DFT results

When an O atom (of a hydroxyl; neighbours Ga at 1.86 Å (which has 4 O), Zn at 1.92 Å (4 O); H at 0.982 Å; 0.98 Å from the defect) at interstitial H (charge +1; as a hydroxyl; nearest metals Ga at 2.4 Å, Zn at 2.4 Å, In at 3.1 Å, Ga at 3.3 Å and Ga at 3.3 Å) in reduced-density amorphous InGaZnO4 (ρ = 5.24 g cm⁻³) is calculated with LAK on r2SCAN geometries (remark: such values missed their lab check; a learned potential made the glass), the ¹⁷O NMR quadrupolar coupling parameter C_Q is 6.52 MHz and the quadrupolar asymmetry parameter η_Q is 0.88. When Cd on Zn's site in ZnTe (space group F-43m) (neutral) is calculated with HSE06 (partly with r2SCAN force constants) + T-matrix (remark: not checked against measurements; a lower structure may have been missed; this charge state may not be the stable one), the frequency of resonant phonon scattering is 1.3 THz. We ran transition-state theory on PBE0-D3(BJ) on the gas-phase reaction TeEt2 + H2O → TeEt(OH) + C2H6 (remark: not checked against measurements; the barrier from the reactants' complex may be much higher) and found that its log10 of the pseudo-first-order rate constant in s⁻¹ at 100 Pa of co-reactant and 200 °C is -25.1, its log10 of the pseudo-first-order rate constant in s⁻¹ at 100 Pa of co-reactant and 300 °C is -20.2 and its log10 of the pseudo-first-order rate constant in s⁻¹ at 100 Pa of co-reactant and 400 °C is -16.8. When Cl on O's site in amorphous In-Zn oxide (In:Zn = 2:1) (at an O site originally bonded to Zn at 2.07 Å, Zn at 2.10 Å, In at 2.17 Å, In at 2.32 Å) is calculated with DFT-HSE06 (remark: a learned potential made the glass; not checked against measurements; one site in one model), the reaction energy for filling the oxygen vacancy with ½Cl2 (charge state +2 → +1, Fermi level at the CBM, negative if favorable) is -1.65 eV.